When O-site vacancy in amorphous quaternary In–Ga–Zn–O, In:Ga:Zn = 3:2:1 (174-atom sample no. 4) is calculated with HSE06 (relaxed in HSE06) (remark: a learned potential made the glass; not checked against measurements; corrected for the glass's own relaxation; a lower path may be missing), the long-range migration barrier from the deepest site (charge +2) is 1.61 eV.
When Al on Ti's site in a stack of amorphous HfO2 and amorphous SiO2 between TiN(001) electrodes with 1.7 more O per nm² (in the electrode's outer plane at interface 1 (with the amorphous HfO2), at a site bonded to 5 N + 1 O, 8.6×10¹³ per cm²) is calculated with LAK (remark: one site in one model; only its sign was checked against measurements), the shift of the electron barrier (positive if the effective work function rises) is -0.04 eV.